Simulation summary

1. trigonal LiAg2Cl2Br (P3m1, no. 156), under biaxial strain of +3% in the (0001) plane: HSE06 computed minimum vertical band gap 3.240 eV
2. Al2SeS (Pmn21), +1% uniaxial strain along [001]: HSE06@PBE computed minimum vertical band gap 2.474 eV
3. Zr2P2ClBr, sheet: PET-MAD-S 1.6 (machine-learned potential) wavenumber of the lowest-lying optical phonon at the Brillouin zone centre (negative if imaginary) 67.82 1/cm
4. CsCl-type ZrNi: PBE average DOS within approximately ±0.2 eV of the Fermi level 1.167 states/eV per atom, average electron speed at the Fermi level 4.257 10⁵ m/s
5. Zr2Br5Cl3 (P1), -1.2% biaxial strain in the (010) plane: GLLB-SC (remark: doubtful) hole effective mass (harmonic mean over directions) 1.640 m_0
6. monoclinic Ga2GeSiO7 (Cm, no. 8): SevenNet-l3i5 (machine-learned potential) wavenumber of the lowest-lying optical phonon at the Brillouin zone centre (negative if imaginary) -35.55 1/cm
7. monoclinic PdTeSe (P21/c, no. 14), +0.8% uniaxial strain parallel to [001]: SevenNet-0 (machine-learned potential) (remark: doubtful: this method may have relaxed the cell to another structure than the given one) strain energy per atom 0.092 meV atom⁻¹, applied uniaxial stress (σ > 0 for tension) 0.162 GPa
8. orthorhombic CoRhFe2 (Cmcm, no. 63), under biaxial strain of +1.5% in the (001) plane: PBE magnetic moment 2.15 Bohr magnetons per atom
9. Cd3SSeTe (P3m1), +3% biaxial strain in the (0001) plane: PBEsol strain energy per atom 12.04 meV atom⁻¹, average in-plane normal stress (+ tensile, − compressive) 2.312 GPa
10. monoclinic In2CdSe2Te2 (C2, no. 5), +1.5% uniaxial strain parallel to [100]: PBE lattice parameter a 8.783 Å, b lattice parameter 12.01 Å, lattice constant c 6.241 Å, density ρ 5.296 g/cm³, mean NN distance 2.712 Å, shortest bond length from Te to its first coordination sphere 2.823 Å
11. SnGeBi4Te8, sheet, +1.2% biaxial strain in its plane: HSE06@PBE valence band maximum below the vacuum level 5.24 eV
12. TiMo3CN3 (P3m1): r2SCAN lattice parameter a 2.876 Å, lattice constant c 11.21 Å, density ρ 8.059 g/cm³, mean NN distance 2.156 Å, shortest bond length from Mo to its first coordination sphere 2.137 Å, longest Mo bond length in the first coordination shell 2.248 Å
13. rutile tin(IV) oxide, +2% uniaxial strain parallel to [001]: GW (G0W0@PBE) computed minimum vertical band gap 2.243 eV; vs experiment: unstrained SnO2 (P42/mnm): band gap = 3.6 eV (bulk)
14. monoclinic Cd2Mg2Se3Te (Cm, no. 8), under biaxial strain of +1.2% in the (001) plane: PET-OMat-S (machine-learned potential) cell volume per atom 30.3 Å³ per atom
15. In8P3As2Sb3 (Pm), +3% biaxial strain in the (100) plane: B3LYP (remark: doubtful) computed minimum vertical band gap 0.598 eV
16. α-LiFeO2-type lithium indate, under biaxial strain of +1.2% in the (100) plane: PBEsol lattice constant c 9.380 Å, density ρ 5.774 g/cm³, mean NN distance 2.158 Å, shortest bond length from O to its first coordination sphere 2.156 Å, longest O bond length in the first coordination shell 2.609 Å, ε_⊥ (normal to the (100) plane) -1.038 %; vs experiment: unstrained LiInO2 (tetragonal α-LiFeO2 structure, I41/amd): a = 4.3, c = 9.32 Å
17. Ag4Se3 (R-3m): PBEsol cell volume per atom 20.1 Å³ per atom
18. trigonal magnesium tin nitride (P3m1, no. 156): r2SCAN+D3(BJ) cell volume per atom 13.8 Å³ per atom
19. tetragonal Al2Ga4P3Sb3 (P-4m2, no. 115), +1.2% uniaxial strain parallel to [110]: PW91 (remark: doubtful: the gap is so narrow that the bands may be inverted) effective mass of electrons 0.05 m_0
20. monoclinic NiMg2 (C2/m, no. 12), pressurized to 20 GPa: LAK (remark: doubtful: it includes the strain energy of another functional's geometry) enthalpy difference with respect to the P6222 structure 484.3 meV atom⁻¹
21. CdHfBr6 (R3): LDA cell volume per atom 28.0 Å³ per atom
22. monoclinic NiNaSe2 (C2/c, no. 15), under biaxial strain of -2% in the (001) plane: PBEsol average DOS within approximately ±0.2 eV of the Fermi level 0.596 states/eV per atom, strain energy per atom 3.543 meV atom⁻¹, average in-plane normal stress (+ tensile, − compressive) -1.411 GPa
23. rhombohedral Nb2LiKO6 (R3, no. 146), using the LiAgNb2O6 cell parameters: PBE mean NN distance 1.997 Å, mean bond length between the K site and its 6 nearest neighbours 2.595 Å
24. CaH2O2, sheet, on the lattice of CdH2O2: r2SCAN valence band maximum below the vacuum level 5.18 eV